Computed values

amorphous multicomponent oxide with In, Ga and Zn cations in a mole ratio of 1:3:2, O atom (neighbours Ga at 1.86 Å (which has 5 O), In at 2.03 Å (5 O), In at 2.20 Å (6 O)), defect-free, quenched sample 5, 1 eV broadening, energy scale calibrated to ZnO's measured peak; LAK with a full core hole on r2SCAN geometries (remark: not checked against measurements; a learned potential made the glass); O K-edge absorption cross section at the 1st of 3 peaks 0.86 Mb; absolute height of the 2nd of 3 peaks in the oxygen K-edge absorption spectrum 0.82 Mb; σ<sub>abs</sub> at the 3rd of 3 O K-edge peaks 0.55 Mb
molybdenum mononitride [#62], gallium impurity atoms dissolved, rich limits set by the pure elements or spontaneous vacancies, ignoring other compounds; DFT-r2SCAN (remark: this method missed its lab check; the perfect host can distort, which makes this less sure; this route is in doubt); equilibrium E<sub>a</sub> for Mo-vacancy-assisted diffusion from the ground-state site, Mo-rich 3.43 eV; activation energy for Mo-vacancy-mediated diffusion at equilibrium under N-rich conditions, referenced to the most stable site 2.40 eV
amorphous HfO<sub>2</sub> bearing 6.7 fluorine atoms per square nanometer, surface Hf atom (bonded to 3 O and 3 F, and to F of the adsorbate; 2.7 Å below the adsorbate-free surface's top heavy atom) beside intact adsorbed XeF2, coverage 0.84 per nm²; HSE06 ΔSCF on r2SCAN+rVV10 geometries (remark: its lab check passed, but had no case like this; one small patch, and a learned potential made the glass; the surface is metastable, as it has a lower form; its calibration, in a metal, may not carry over; at best metastable, as a reacted form is lower; less sure for a transition metal in a compound); Hf 4f7/2 binding energy (referenced to the vacuum level of the adsorbate-free surface, calibrated to one measured line) 22.76 eV
excess Ti atom in non-crystalline Al<sub>2</sub>O<sub>3</sub>, charge +3, mean over cells; DFT-r2SCAN (remark: a learned potential made the glass); Bader charge of Ti at the start of migration 2.01 e; initial-state total magnetic moment for migration 1 μ_B; nearest-neighbour distance of Ti in the initial state of migration 1.94 angstrom; lattice strain energy of the amorphous network before the migration jump 6.11 eV
wurtzite-phase Ga<sub>0.67</sub>Sc<sub>0.33</sub>N (0001) layer between two grounded N-terminated ZrN (111) contacts, 8 cation planes thick, ordered alloy with zigzag chains of the rarer cation, rock-salt ZrN strained to fit the film, abrupt single-domain model; PBEsol with a finer k-mesh on r2SCAN+rVV10 geometries (remark: the same calculation in r2SCAN+rVV10 missed its lab check; an electrode reconstructed; includes any change in the interface's bonding); ferroelectric modulation of the electron barrier height (polarisation away from minus towards the electrode) 1.41 eV
clean MgO(100) surface, ordered monolayer of the thiol C10H5F17S (R-SH → RS* + H*, R = 1H,1H,2H,2H-perfluorodecyl, H* on a surface anion), 2.84 molecules per nm², 1 per cell; rev-vdW-DF2 (remark: this kind of calculation missed its lab check; protons moved, so the layer isn't quite the equation's product); SAM thickness (uncoated surface's top atom to molecules' top atom, H atoms excluded) 12.3 angstrom
indium gallium oxide (amorphous, 1 In per 5 Ga), O atom (bonded to 3 Ga; 3.16 Å from the defect) at an O vacancy with one H 3.2 Å away (charge -1; as H on metal; the missing O was bonded to 3 Ga; the metals nearest to the vacant site are Ga at 1.6 Å, In at 1.8 Å, Ga at 2.1 Å, Ga at 3.1 Å and Ga at 3.4 Å); HSE06 on r2SCAN geometries (remark: such values missed their lab check; a learned potential made the glass; metals trap two of the electrons, and in HSE06 such forms are almost never as stable as charge +1); ¹⁷O QCC (C_Q) 5.54 MHz
I adsorbed on clean Ge(100)-p(2×2) with tilted dimers, 3.1 atoms/nm², removal of one surface atom as GeI2(g), 1.28 nm² cell; HSE06//r2SCAN+rVV10 (remark: not checked against measurements; an upper bound); energy required for removal at the least strongly held site found, any ligands being taken from the surface 3.52 eV
indium gallium oxide (amorphous, 3 In per 1 Ga), O atom (bonded to 4 In; 3.53 Å from the defect) at an O vacancy holding two H (charge +2; as one H on metal and a hydroxyl; the missing O was bonded to 3 In and 1 Ga; nearest metals Ga at 2.0 Å, In at 2.1 Å, In at 2.2 Å, In at 2.4 Å and In at 3.6 Å); HSE06 on r2SCAN geometries (remark: such values missed their lab check; a learned potential made the glass); ¹⁷O QCC (C_Q) -1.76 MHz
step Al(N(CH<sub>3</sub>)<sub>2</sub>)3* ⟶ Al(N(CH<sub>3</sub>)<sub>2</sub>)2* + N(CH<sub>3</sub>)<sub>2</sub>* over Al-terminated RuAl(100) bearing 5.0 × 10¹⁴ Cl atoms cm⁻², 1.61 nm² cell; harmonic transition-state theory on r2SCAN+rVV10//rev-vdW-DF2 (remark: the same calculation in rev-vdW-DF2 missed its lab check on clean surfaces' barriers; the layer rearranges into a higher form than its reference, and a lower one may exist; any barrier to entering the layer is left out; may be too fast, as any rise to the separated fragments isn't counted); log10 of the probability of reaction per impinging gas molecule at 300 °C, provided the layer does not block it 0.0
gallium zinc oxide (amorphous, 5 Ga per 1 Zn), Ga atom (bonded to 4 O at 1.80 to 1.91 Å), defect-free, quenched sample 6; HSE06 on r2SCAN geometries (remark: such values missed their lab check; a learned potential made the glass); C_Q(⁷¹Ga) -10.0 MHz
clean Ru(0001), band of the Pt-C stretch of CH3 bonded to Pt (mixed with the skeletal bend at C bonded to three C and Pt; skeletal bend at CH bonded to two C, Pt and Ru; one mode per cell) at the reacting site after the step Pt(MeCp)Me3 → C9H15Pt* + H* (Pt(MeCp)Me3 dissociates at a C-H bond of the ring's methyl), 1.0 nm² cell; DFT-PBEsol (remark: not checked against measurements; the product may have lower forms); per-cell infrared absorption intensity for light polarized normal to the surface 0.9 km/mol
amorphous multicomponent oxide with In, Ga and Zn cations in a mole ratio of 2:3:1, 24 In atoms, defect-free, quenched sample 5; DFT-r2SCAN (remark: not checked against measurements; a learned potential made the glass); standard deviation of per-atom In 1s binding-energy shifts in the initial-state approximation 0.22 eV; minimum initial-state In 1s binding energy shift relative to the mean -0.47 eV; most positive initial-state In 1s chemical shift from the average binding energy of these indium atoms 0.49 eV
SnO2 (P42/mnm) with S on 1.04% of the O sites (5.7×10²⁰ cm⁻³), periodic array of neutral dopants, at the undoped r2SCAN lattice, site symmetry m; DFT-r2SCAN (remark: not checked against measurements; another form is close in energy, and other methods may prefer it); ⟨d<sub>NN</sub>⟩ around S 2.330 angstrom; d<sub>min</sub>(S–NN) 2.306 angstrom; longest first-neighbour distance around the sulfur atom 2.342 angstrom; distance of S from the ideal lattice position 0.43 angstrom; mean nearest-neighbour distance at the substitution site in the pristine host 2.064 angstrom; direction-averaged linear strain of the lattice at zero stress 0.249 %
Sc(MeCp) adsorbed on Sc/Si-terminated ScSi(010) (axes c < a < b); rev-vdW-DF2; minimum adsorbate–surface Sc–Si distance 2.60 angstrom; shortest Sc(adsorbate)–Sc(surface) bond length 3.32 angstrom; minimum adsorbate–surface C–Sc distance 2.68 angstrom; minimum adsorbate–surface H–Sc distance 2.26 angstrom; longest Sc-C bond length in the adsorbate 2.48 angstrom; length of the longest C-C bond within the adsorbed species 1.50 angstrom
interstitially incorporated O close to where an amorphous HfO<sub>2</sub> film meets a single layer of MoS<sub>2</sub>, 5.5 Å into the amorphous HfO2 from interface 1, bonded to 1 Hf + 1 O at charge +1, bonded to 3 Hf at charge -2; HSE06+D3(BJ) (remark: one site in one model; one charge is only metastable; the glass itself may hold the carrier; this method missed its lab check; includes rebonding); vertical level for charge +1 → 0 above the VBM of monolayer MoS<sub>2</sub> 1.96 eV; Franck-Condon shift in the final state of the +1 → 0 charge transition 2.01 eV; mass-weighted atomic displacement on charge capture or emission, ΔQ (+1/0) 16.2 amu^½ Å
one Ar atom on free-standing monolayer 1H-MoS2 with a vacancy of one Mo and three of its S neighbours (cut from the upper face), in its physisorption well on the way out below; HSE06-D3(BJ) on r2SCAN+rVV10 geometries (remark: the defect has reconstructed, with an atom moved to another site); computed E<sub>gap</sub>(Γ) for a sheet supercell of 77 atoms 1.44 eV
reaction TiCl<sub>4</sub>(gas) + 4 Si<sub>2</sub>H<sub>6</sub>(gas) ⟶ TiSi<sub>2</sub>(solid) + 2 SiCl<sub>2</sub>(gas) + 4 H<sub>2</sub>(gas) + 4 SiH<sub>4</sub>(gas); CCSD(T) with measured sublimation enthalpies and rev-vdW-DF2's formation energy of the solid; ΔH<sub>rxn</sub>(298 K) 1.27 eV
monoclinic zirconia, strontium at the zirconium position (SrZr), net spin 2 μB at charge +2 and 1 μB at charge +1, in a metastable form at charge +1; DFT-r2SCAN (remark: the same atoms are lower as another defect; one charge would lose its carrier to a band; from an extrapolated curve; such values missed their lab check); ΔE<sub>rel</sub> at q = +2, initial geometry q = +1 0.38 eV; dimensionless Huang–Rhys coupling constant S for the defect relaxing in charge state +2 from its charge +1 geometry 8.5
amorphous multicomponent oxide with In, Ga and Zn cations in a mole ratio of 5:1:6, O atom (bonded to 2 In and 2 Zn; 2.09 Å from the defect) at an O vacancy with one H 3.7 Å away (charge -1; as H on metal; the missing O was bonded to 2 In and 2 Zn; the metals nearest to the vacant site are Zn at 1.8 Å, In at 2.0 Å, Zn at 2.3 Å, In at 2.7 Å and In at 3.4 Å); LAK on r2SCAN geometries (remark: such values missed their lab check; a learned potential made the glass; it may ionize in a larger cell; metals trap two of the electrons, and in HSE06 such forms are almost never as stable as charge +1); ¹⁷O QCC (C_Q) 2.51 MHz
InAlP2 (P-4m2) with Se on 3.12% of the P sites (6.8×10²⁰ cm⁻³), ordered alloy, periodic array of neutral dopants, at the undoped r2SCAN lattice, no spin-orbit coupling; LAK on r2SCAN geometries (remark: the same calculation in HSE06 missed its lab check); computed change in E<sub>g</sub> with doping (host-like valence edge to host-like conduction edge) 0.006 eV
clean Rh(111), band of the W-Cl stretch of Cl bonded to W (one mode per cell) at the reacting site after the step WCl5 → WCl4* + Cl*, 1.0 nm² cell; r2SCAN+rVV10 (remark: the product may have lower forms); average interatomic distance in the bonds that stretch 2.286 angstrom; bond-projected interatomic force constant in Cartesian coordinates 12.1 eV/Å²
aluminum nitride, potassium at the aluminum position (KAl), charge +1, spin 3/2, about C3v symmetry, nucleus: N with 3 Al at 1.89 to 1.91 Å and 1 K at 2.33 Å, with the most spin, mean of 3 alike; DFT-HSE06 (remark: a state with opposed spins is lower; the ground state is unsure); ¹⁴N isotropic hyperfine coupling constant 7.72 MHz; ¹⁴N dipolar HFCC A<sub>dip</sub> (A∥ = A<sub>iso</sub> + 2A_dip) 12.7 MHz; e²Qq/h (¹⁴N) 5.32 MHz; EFG asymmetry parameter η 0.03; net unpaired spin inside the atomic Voronoi polyhedron 0.805 electrons; s-projected spin magnetization within the atom's PAW sphere 0.019 electrons
α-alumina, gallium at the aluminum position neighboring germanium at the aluminum position (GaAl–GeAl), charge 0, spin 1/2, about C3 symmetry, nucleus: O with 4 Al at 1.84 to 1.99 Å, 4.19 Å from the atom with the most spin, mean of 3 alike; DFT-HSE06 (remark: this charge is never the stable one); ¹⁷O hyperfine coupling (A<sub>xx</sub> + A<sub>yy</sub> + A<sub>zz</sub>)/3 -5.73 MHz; anisotropic ¹⁷O hyperfine coupling constant b (A∥ = a + 2b) -0.81 MHz; ¹⁷O quadrupolar coupling constant C<sub>Q</sub> 2.21 MHz; EFG asymmetry parameter η 0.75; net unpaired spin inside the atomic Voronoi polyhedron 0.005 electrons; s-projected spin magnetization within the atom's PAW sphere 0.001 electrons
an O vacancy near the interface of amorphous Y2O3 on amorphous SiO2, 1.3 Å into the amorphous Y2O3 from interface 1, at a site bonded to 4 Y; DFT-HSE06 (remark: one site in one model; not converged with the cell's size; a lower structure may be missing; this method missed its lab check; includes rebonding); vertical charge transition level above the VBM of amorphous Y<sub>2</sub>O<sub>3</sub> (charge +2 → +1) 4.98 eV; Franck-Condon shift in the final state of the +2 → +1 charge transition 1.25 eV; vertical charge transition level above the VBM of amorphous Y<sub>2</sub>O<sub>3</sub> (charge +1 → +2) 2.16 eV; Franck-Condon shift in the final state of the +1 → +2 charge transition 1.57 eV; mass-weighted atomic displacement on charge capture or emission, ΔQ (+2/+1) 5.3 amu^½ Å
Ti substituting for Cu at the coincidence interface of Al-terminated θ-CuAl2(001) with Ti(0001), one solute atom per 1.08 nm², matched at 3:15 surface cells, rotated by 15°, Ti strained by 0.1% and -3.6%; RPBE (remark: not checked against measurements; an idealized interface, with no sites tried inside the Ti; the partner has distorted; the interface was relaxed in a higher electronic state; the solute relaxes over 1 Å off that site); lowest segregation energy, referenced to a substitutional site in bulk CuAl<sub>2</sub> (negative values favour segregation) -1.05 eV
short-circuited capacitor of tetragonal P4mm BaTiO<sub>3</sub> (001) between a SrO-terminated SrRuO<sub>3</sub>(001) bottom electrode and an Ir(001) top electrode, 17 cation planes thick, ending in TiO2, cubic perovskite SrRuO3 and fcc Ir strained to fit the film, abrupt single-domain model, polarized away from the top interface, reached by spontaneous reversal from the opposite polarity; r2SCAN+rVV10 (remark: the same calculation in HSE06 missed its lab check; sensitive to spin; a band edge is near the Fermi level in r2SCAN+rVV10, so carriers may spill into the film); Schottky barrier for electrons Φ<sub>Bn</sub> (P away from the contact) 0.44 eV; electron SBH at the interface on the head side of the polarization vector 0.19 eV; hole Schottky barrier height with polarization pointing away from the interface 1.78 eV; hole injection barrier at the electrode to which the polarization points 2.03 eV
wurtzite-phase Al<sub>0.67</sub>Sc<sub>0.33</sub>N (0001) layer between two grounded Ti-terminated TiN (111) contacts, 8 cation planes thick, ordered alloy with zigzag chains of the rarer cation, rock-salt TiN strained to fit the film, abrupt single-domain model, with Al in place of all the outermost cations at its top interface; RPBE on r2SCAN+rVV10 geometries (remark: not checked against measurements; the electrode is strained by up to 5.6%; such voltages were far off in lab checks, mostly with the wrong sign); built-in bias from the top-minus-bottom electron barrier difference at zero electric displacement -0.01 V
wurtzite ZnO(10-10) hydroxylated to 3.0 terminal and 3.0 bridging OH plus 3.0 adsorbed H<sub>2</sub>O per nm², C atom (in C4H10AlO; bonded to 3 H and C; one of 2 alike) of the adsorbed product of the step O-H* + AlMe2(OiPr) → O-AlMe(OiPr)* + CH4, coverage 0.75 per nm²; r2SCAN ΔSCF on r2SCAN+rVV10 geometries (remark: its lab check passed, but had no case like this; the product may have lower forms); C 1s binding energy (referenced to the vacuum level of the adsorbate-free surface, calibrated to one measured line) 289.33 eV
O at the Σ11 (113)[1-10] symmetric tilt grain boundary in fcc Au, one solute atom per 0.71 nm²; DFT-r2SCAN (remark: only its sign was checked against measurements); ΔW<sub>sep</sub> per solute atom (Rice-Wang), solute at the most stable site of either fracture surface, negative for embrittlement -0.87 eV; change in work of separation per unit area (solute at its most stable site on either fracture surface) -0.20 J/m^2
W on Ga's site with added H near the interface of amorphous Al2O3 on β-Ga2O3(-201), 0.3 Å into the β-Ga2O3 from interface 1; DFT-HSE06 (remark: one site in one model); integrated spin density in charge state 0 2 μ_B; max. Hirshfeld spin per atom (W, q = 0) 1.52 μ_B
TiAlN<sub>2</sub> [#141], chromium diffusing interstitially, an ordered alloy; DFT-r2SCAN (remark: not checked against measurements); migration energy along [001] 0.43 eV; E<sub>m</sub> (3D) 0.66 eV; formation energy of the highest transition state for Cr migration, referenced to bulk Cr 9.25 eV